Computed values

formula & space group & case & functional & remark & formation energy [eV] \\
\hline
TaSn$_3$S$_8$ & P-3m1 & neutral Ta-on-Sn antisite (site 1 of 2), relative to the pure elements, supercell of 36 atoms & PET-OMAD-S (machine-learned potential) & doubtful: it includes the strain energy of another functional's geometry & -1.67 \\
In$_3$Al$_2$Sb$_5$ & Cm & neutral In-on-Al antisite (site 1 of 2), relative to the pure elements, supercell of 30 atoms & DFT-r2SCAN & - & -0.03 \\
Ti2SiAs3 & P-4m2 & neutral As vacancy (8-fold site), 48-atom cell, from the pure elements & MACE-MPA-0 (machine-learned potential) & - & 1.91 \\
Sn$_2$Si$_4$C$_5$Ge & P2 & neutral Si self-interstitial, relative to the pure elements, supercell of 24 atoms & DFT (LDA) & doubtful: it includes the strain energy of another functional's geometry & 4.50 \\
Ru$_2$CoNi$_2$Al$_5$ & P4mm & neutral Ni vacancy (14-fold site), relative to the pure elements, supercell of 40 atoms & DFT-HSE06 & doubtful: it includes the strain energy of another functional's geometry & 1.79 \\
MgHfTi$_2$O$_7$ & C2 & neutral O vacancy (site 3 of 4), relative to the pure elements, supercell of 33 atoms & DFT-HSE06 & - & 5.86 \\
triclinic Al$_{3}$GaInP$_{5}$ & P1, no. 1 & neutral vacancy on the Ga sublattice (V$_\text{Ga}$), relative to the pure elements, supercell of 40 atoms & AM05 & doubtful: it includes the strain energy of another functional's geometry & 4.60 \\
In$_2$Ga$_3$P$_2$Sb$_3$ & Cm & neutral Ga-on-In antisite (next to 2 P and 2 Sb), relative to the pure elements, supercell of 30 atoms & DFT-PBEsol & - & -0.10 \\
Ti$_3$TaRu$_4$ & P4/mmm & neutral Ta-on-Ti antisite (8-fold site), relative to the pure elements, supercell of 32 atoms & DFT-PBEsol & - & 0.87 \\
RuCoAl$_2$ & Pmm2 & neutral Ru-on-Co antisite (next to 8 Al, 4 Co and 2 Ru), relative to the pure elements, supercell of 24 atoms & SevenNet-l3i5 (machine-learned potential) & - & 0.01 \\
ZnGaBi & F-43m & neutral Bi-on-Ga antisite, relative to the pure elements, supercell of 24 atoms & mBEEF & doubtful: it includes the strain energy of another functional's geometry & 0.43 \\
TlCoB$_2$O$_6$ & R-3 & neutral B vacancy, relative to the pure elements, supercell of 30 atoms & DFT-r2SCAN & - & 8.66 \\
YScZnIn & F-43m & neutral In vacancy, relative to the pure elements, supercell of 32 atoms & DFT (LDA) & doubtful: it includes the strain energy of another functional's geometry & 2.35 \\
GaAl$_5$P$_3$As$_3$ & Pm & neutral P-on-As antisite (site 2 of 3), relative to the pure elements, supercell of 24 atoms & SevenNet-l3i5 (machine-learned potential) & - & -0.30 \\
titanium(II) telluride & I4$_1$md & neutral Ti vacancy, 36-atom supercell, Te-rich conditions & AM05 & doubtful: it includes the strain energy of another functional's geometry & 0.06 \\
CaSc2In9 & P4/mmm & neutral H interstitial, 24-atom cell, from the pure elements & DFT-r2SCAN & - & 0.50 \\
Fe2ZrO5 & Cmcm & neutral Zr-on-Fe antisite, 48-atom cell, from the pure elements & DFT-PBEsol & - & -6.34 \\
La$_4$RhPtTe$_2$ & P2/m & neutral La vacancy (next to 2 Pt, 1 Rh and 3 Te), relative to the pure elements, supercell of 32 atoms & DFT-PBEsol & - & 3.60 \\
In5Al3Sb8 & Pm & neutral In vacancy (site 3 of 5), 32-atom cell, from the pure elements & OFR2 & doubtful: it includes the strain energy of another functional's geometry & 2.64 \\
Pt$_3$AgCu$_2$Al$_2$ & Pmmm & neutral Al-on-Cu antisite, relative to the pure elements, supercell of 32 atoms & BEEF-vdW & doubtful: it includes the strain energy of another functional's geometry & -0.75 \\
MgZr3N & Cmcm & neutral Zr vacancy (15-fold site), 30-atom cell, from the pure elements & DFT-HSE06 & doubtful: it includes the strain energy of another functional's geometry & 3.72 \\
PdIn & P6/mmm & neutral Pd self-interstitial, 36-atom supercell, In-rich conditions & DFT-r2SCAN & - & 0.98 \\
KLaGeSe4 & P21 & neutral Se vacancy (site 2 of 4), 28-atom cell, from the pure elements & rev-vdW-DF2 & doubtful: it includes the strain energy of another functional's geometry & 1.29 \\
ZrWMoS6 & - & neutral S vacancy (next to 2 Mo and 1 W) in a sheet, 27-atom cell, from the pure elements & r2SCAN+SOC & - & 3.08 \\
LaIrRhSnP & P4/nmm & neutral La vacancy, relative to the pure elements, supercell of 30 atoms & vdW-DF-cx & doubtful: it includes the strain energy of another functional's geometry & 5.27 \\
InGaAl5P7 & R3m & neutral P vacancy (site 4 of 7), 42-atom cell, from the pure elements & MACE-MPA-0 (machine-learned potential) & - & 3.59 \\
Y2ScGaN & P4/mmm & neutral Ga vacancy, 30-atom cell, from the pure elements & DFT (LDA) & doubtful: it includes the strain energy of another functional's geometry & 3.71 \\
Hg$_3$Zn$_5$S$_3$Se$_5$ & P3m1 & neutral S vacancy (site 3 of 3), relative to the pure elements, supercell of 48 atoms & PET-OMat-S (machine-learned potential) & - & 1.55 \\
Hf$_2$GaAl$_3$ & R-3m & neutral Hf-on-Ga antisite, relative to the pure elements, supercell of 24 atoms & rev-vdW-DF2 & doubtful: it includes the strain energy of another functional's geometry & 1.79 \\
Y$_4$Ag & I4/mmm & neutral Ag self-interstitial, 25-atom supercell, Ag-rich conditions & MS-B86bl & doubtful: it includes the strain energy of another functional's geometry & 0.35 \\
LiScTi$_2$O$_6$ & Pmc2$_1$ & neutral Ti-on-Sc antisite, relative to the pure elements, supercell of 40 atoms & MACE-MPA-0 (machine-learned potential) & - & 1.66 \\
Fe$_5$Co$_7$Pt$_2$ & C2/m & neutral Co-on-Fe antisite (next to 8 Co), relative to the pure elements, supercell of 28 atoms & DFT-HSE06 & doubtful: it includes the strain energy of another functional's geometry & 0.43 \\